Calculated properties

The band of the rock of CH3 bonded to Si (mixed with the antisymmetric Si-C stretch of CH3 bonded to Si; the 2nd highest in wavenumber of 3 such; 2 modes per cell) at the reacting site before the step O-SiMe3* + Si2Cl6 → O-Si(SiCl3)Cl2* + SiMe3Cl (earlier: SiMe3(NMe2) binds at O-H and loses NMe2 as HNMe2; SiCl3 = trichlorosilyl) on α-cristobalite SiO2(101) with 4.9 single silanols per nm² (1.6 nm² cell) was studied in rev-vdW-DF2 (remark: such values missed their lab check in r2SCAN+rVV10), where its mean harmonic wavenumber weighted by IR intensity equals 748 cm⁻¹.